{"compound": "LiAlC", "space_group": "F4̄3m", "method": "PET-OMat-S+D3(BJ) (machine-learned potential)", "shear modulus (Hill average) [GPa]": 135.0, "Young's modulus (Hill average) [GPa]": 306.8, "elastic constant C11 [GPa]": 364.2, "elastic constant C12 [GPa]": 28.76, "elastic constant C44 [GPa]": 116.7, "Poisson's ratio (Hill average)": 0.136}
{"compound": "Rb₂CuAuC₄", "space_group": "Pmmm", "method": "DFT-PBEsol", "shear modulus (Hill average) [GPa]": 14.62, "Young's modulus (Hill average) [GPa]": 38.03, "highest zone-centre vibration of the computed cell [cm⁻¹]": 2024, "energy of mixing from RbCuC2 and RbAuC2 in the P42/mmc structure [meV/atom]": -0.022, "Poisson's ratio (Hill average)": 0.301, "longitudinal speed of sound in a polycrystal [km/s]": 3.610}
{"compound": "BaInN", "space_group": "P4/nmm", "method": "PET-MAD-S 1.6 (machine-learned potential)", "shear modulus (Hill average) [GPa]": 25.30, "Young's modulus (Hill average) [GPa]": 65.31, "elastic constant C11 [GPa]": 73.96, "elastic constant C12 [GPa]": 37.41, "elastic constant C13 [GPa]": 30.66, "elastic constant C33 [GPa]": 133.9}
{"compound": "zircon-type ScVO₄", "space_group": "I4₁/amd", "method": "DFT-r2SCAN", "shear modulus (Hill average) [GPa]": 51.97, "Young's modulus (Hill average) [GPa]": 141.0, "elastic constant C11 [GPa]": 279.9, "elastic constant C12 [GPa]": 84.31, "elastic constant C13 [GPa]": 110.0, "elastic constant C33 [GPa]": 316.2}
{"compound": "Mo₂Rh₃Ag₃", "space_group": "Amm2", "method": "MACE-MPA-0 (machine-learned potential)", "shear modulus (Hill average) [GPa]": 45.51, "Young's modulus (Hill average) [GPa]": 122.8, "Poisson's ratio (Hill average)": 0.350, "longitudinal speed of sound in a polycrystal [km/s]": 4.274, "transverse speed of sound in a polycrystal [km/s]": 2.055, "elastic Debye temperature [K]": 273.7}
{"compound": "Mg₂CuAl", "space_group": "Amm2", "method": "PET-OMAD-S (machine-learned potential)", "shear modulus (Hill average) [GPa]": 31.58, "Young's modulus (Hill average) [GPa]": 80.07, "Poisson's ratio (Hill average)": 0.268, "longitudinal speed of sound in a polycrystal [km/s]": 5.470, "transverse speed of sound in a polycrystal [km/s]": 3.080, "elastic Debye temperature [K]": 394.1}
{"compound": "CuBiZrS₄", "space_group": "Imma", "method": "DFT-PBEsol", "shear modulus (Hill average) [GPa]": 31.18, "Young's modulus (Hill average) [GPa]": 82.37, "Poisson's ratio (Hill average)": 0.321, "longitudinal speed of sound in a polycrystal [km/s]": 4.672, "transverse speed of sound in a polycrystal [km/s]": 2.400, "elastic Debye temperature [K]": 287.5}
{"compound": "Li₂ZnGeS₄", "space_group": "I4̄2m", "method": "PET-MAD-S 1.6 (machine-learned potential)", "shear modulus (Hill average) [GPa]": 23.08, "Young's modulus (Hill average) [GPa]": 59.62, "elastic constant C11 [GPa]": 71.58, "elastic constant C12 [GPa]": 47.38, "elastic constant C13 [GPa]": 33.25, "elastic constant C33 [GPa]": 62.88}
{"compound": "Ba₂LaAu", "space_group": "P4/mmm", "method": "PET-MAD-S 1.6 (machine-learned potential)", "shear modulus (Hill average) [GPa]": 12.71, "Young's modulus (Hill average) [GPa]": 31.84, "elastic constant C11 [GPa]": 40.98, "elastic constant C12 [GPa]": 10.49, "elastic constant C13 [GPa]": 13.21, "elastic constant C33 [GPa]": 37.34}
{"compound": "BaZnAsF", "space_group": "P4/nmm", "method": "DFT-PBEsol", "remark": "doubtful: the k-mesh, or the interpolation on it, may be too coarse", "shear modulus (Hill average) [GPa]": 22.61, "Young's modulus (Hill average) [GPa]": 59.81, "elastic constant C44 [GPa]": 14.67}
{"compound": "ordered In₀.₇₅Ga₀.₂₅P₀.₂₅As₀.₇₅", "space_group": "R3m", "method": "DFT-PBEsol", "shear modulus (Hill average) [GPa]": 29.44, "Young's modulus (Hill average) [GPa]": 75.89, "elastic constant C11 [GPa]": 102.2, "elastic constant C12 [GPa]": 39.53, "elastic constant C13 [GPa]": 34.58, "elastic constant C33 [GPa]": 117.9}
{"compound": "Ba2FeInO6", "space_group": "Fm-3m", "method": "HSEsol", "remark": "not the ground state", "shear modulus (Hill average) [GPa]": 94.29, "Young's modulus (Hill average) [GPa]": 236.9, "elastic constant C11 [GPa]": 280.4, "elastic constant C12 [GPa]": 103.0, "elastic constant C44 [GPa]": 98.20, "largest spin moment on one atom [μB]": 2.743}
{"compound": "ordered Zr₀.₅Ti₀.₅Fe", "space_group": "P4/mmm", "method": "PET-OMat-S (machine-learned potential)", "shear modulus (Hill average) [GPa]": 72.96, "Young's modulus (Hill average) [GPa]": 190.1, "elastic constant C11 [GPa]": 297.5, "elastic constant C12 [GPa]": 80.74, "elastic constant C13 [GPa]": 96.88, "elastic constant C33 [GPa]": 301.8}
{"compound": "Na2Be2PAs", "space_group": "P-6m2", "method": "PET-OMat-S (machine-learned potential)", "shear modulus (Hill average) [GPa]": 35.46, "Young's modulus (Hill average) [GPa]": 85.36, "elastic constant C11 [GPa]": 159.7, "elastic constant C12 [GPa]": 40.00, "elastic constant C13 [GPa]": 8.00, "elastic constant C33 [GPa]": 60.37}
{"compound": "In2GaSb2As", "space_group": "P3m1", "method": "PET-OMAD-S (machine-learned potential)", "shear modulus (Hill average) [GPa]": 21.54, "Young's modulus (Hill average) [GPa]": 55.75, "elastic constant C11 [GPa]": 77.44, "elastic constant C12 [GPa]": 28.41, "elastic constant C13 [GPa]": 27.12, "elastic constant C33 [GPa]": 85.81}
{"compound": "Ca2MgTe3", "space_group": "P-3m1", "method": "PET-OMAD-S (machine-learned potential)", "shear modulus (Hill average) [GPa]": 27.02, "Young's modulus (Hill average) [GPa]": 66.96, "elastic constant C11 [GPa]": 76.81, "elastic constant C12 [GPa]": 24.09, "elastic constant C13 [GPa]": 27.83, "elastic constant C33 [GPa]": 72.12}